Q: What does DFT (PBE) give for the (110) surface of Ba2PtH6 (Cmce) (8.2 Å film)?
A: The electron affinity χ is 1.67 eV.